Computed values

ordered SnS0.5Se0.5 in Pmn21, (100) facet, 8.2 Å slab
functional: DFT (PBE)
mean nearest-neighbor separation: 2.633 Å
geometric slab thickness excluding atomic radii: 6.399 Å
minimum interatomic distance: 2.513 Å

AgP2SbSe6 in C2, nanosheet, 2-layer
functional: r2SCAN+D3(BJ)
mean nearest-neighbor separation: 2.315 Å
geometric thickness (center to center of the outermost atoms): 10.39 Å
mean spacing of neighbouring layers: 6.787 Å